Calculated properties

| Crystal | Case | Functional | Remark | Maxwellian-averaged ionization rate coefficient at an electron temperature of 2 eV [m³/s] | Maxwellian-averaged ionization rate coefficient at an electron temperature of 3 eV [m³/s] | Maxwellian-averaged ionization rate coefficient at an electron temperature of 5 eV [m³/s] | Maxwellian-averaged ionization rate coefficient at an electron temperature of 10 eV [m³/s] |
|---|---|---|---|---|---|---|---|
| gaseous CH2C≡CH | name: propargyl radical | binary-encounter-Bethe (BEB) theory on G0W0 levels//ωB97X-D3(BJ) | not checked against measurements | 2.4e-16 | 1.8e-15 | 1e-14 | 5.1e-14 |